First-principles data

Formula; Symmetry; System; observed; Theory; Remark; Result
TiMo2SiC4; P3m1; neutral Ti vacancy, 32-atom cell, from the pure elements; -; DFT (PBEsol); -; ΔEf 5.78 eV
Fe6Ga; R-3m; -; -; HISS; -; net magnetization 2.41 μB per atom
BiSbS2I2; Pmn21; nanosheet, number of layers: 1; -; DFT-LDA; -; me* 0.26 m₀
SnGe6; P-1; substitutional aluminum impurity at the tin site, 1/4 substitution; -; SevenNet-l3i5 (machine-learned potential); -; substitutional energy -0.07 eV
Tl2Se5; C2/m; (110) slab, film 12.3 angstroms in thickness; -; WC; -; electron affinity (EA) 3.44 eV
AuAgF6; P312; Cu substituting for Ag, 1 in 6; -; r2SCAN meta-GGA; -; "lattice parameter a 5.111 angstrom; lattice parameter c 5.032 angstrom; ⟨dNN⟩ (dopant site, 6-fold coordination) 2.002 angstrom; ΔV/V (per-atom volumes) -3.076 %"
Tl2CrF6; P-3m1; (11-20) surface, 8.7 Å film; -; HSE06 hybrid DFT; -; net magnetization 0.22 μB per atom
Mg5Ga4Al4; I4/m; (100) slab, film 7.7 angstroms in thickness; -; BEEF-vdW; doubtful: it includes the strain energy of another functional's geometry; surface energy γ 0.86 J/m^2
BaSrIrGa; R3m; (11-20) slab, film 8.7 angstroms in thickness; -; HSE06 hybrid DFT; -; calculated band gap Eg 0.00 eV
Ti3CoS6; R-3; neutral cobalt-on-sulfur antisite defect, 30-atom cell, chemical potentials of the pure elements; -; HSE06 hybrid DFT; doubtful: it includes the strain energy of another functional's geometry; ΔEf -0.98 eV
Hf2VC3; P-3m1; (10-10) slab, film 10.9 angstroms in thickness; -; v2-sregTM; -; calculated band gap Eg 0.00 eV
hcp Al; P63/mmc; (10-11) surface, 15.3 Å film; Al (Fm-3m): mean surface energy = 0.98 J/m² (solid-vapor surface); EAM (force field); -; surface energy γ 0.90 J/m^2
V2CoNi2Si4; P3m1; neutral silicon vacancy (next to 1 Co, 3 Ni and 6 Si), calculated in a cell of 36 atoms; -; r2SCAN meta-GGA; doubtful: the cells may be in different spin or electronic states, so their differences needn't come from the stated change; "near-EF spin polarization 15.76 %; net spin magnetic moment per cell 6.645 Bohr magnetons; highest spin moment of any atom 1.075 Bohr magnetons"
OsAl; Pm-3m; (110) surface, 6.4 Å film; -; r²SCAN+rVV10; -; work function 4.94 eV
LaScGa2; P4/mmm; -; -; revTPSS; -; enthalpy of formation -0.64 eV atom⁻¹
MgSc5Pt4; P4/mmm; (110) slab, film 9.4 angstroms in thickness; -; r2SCAN meta-GGA; -; work function 3.66 eV
HfZr3Pd2; P4mm; (110) slab, film 9.3 angstroms in thickness; -; DFT (PBEsol); -; DOS within ~0.2 eV of EF 1.112 states/eV per atom
Nb2Ni2GeSi; Pmc21; (010) surface, 14.2 Å film; -; r2SCAN meta-GGA; -; DOS within ~0.2 eV of EF 0.742 states/eV per atom
Ta4AlC3 MAX phase; -; substitutional ruthenium impurity at the tantalum site (6-fold site), 12.5% Ru-doped; -; HSE06 hybrid DFT; -; DOS within ~0.4 eV of EF 0.264 states/eV per atom
CeNi2Al3; P6/mmm; substitutional potassium impurity at the cerium site, 1/6 substitution; -; r²SCAN+rVV10+SOC; -; DOS within ~0.4 eV of EF 1.173 states/eV per atom
Mg6La2Ge3; P-62m; (10-10) slab, film 14.2 angstroms in thickness; -; HSE06 hybrid DFT; doubtful: it includes the strain energy of another functional's geometry; surface energy γ 1.00 J/m^2
Ca2GeS4; Fddd; (001) slab, film 11.3 angstroms in thickness; -; r²SCAN+D3(BJ); -; electron affinity (EA) 3.79 eV
Ba2Ag; P-3m1; (10-10) surface, 16.4 Å film; -; r2SCAN meta-GGA; -; work function 2.25 eV
Sc2PSb; P4/mmm; -; -; MACE-MPA-0 (machine-learned potential); -; mean atomic volume 22.3 A^3/atom